Calculated properties

amorphous Ga2O3, O atom (bonded to 3 Ga; 3.13 Å from the defect) at interstitial H (charge +1; as a hydroxyl; nearest metals Ga at 2.4 Å, Ga at 2.4 Å, Ga at 2.8 Å, Ga at 3.0 Å and Ga at 3.3 Å) by HSE06 on r2SCAN geometries (remark: such values missed their lab check; a learned potential made the glass) → ¹⁷O C_Q 5.96 MHz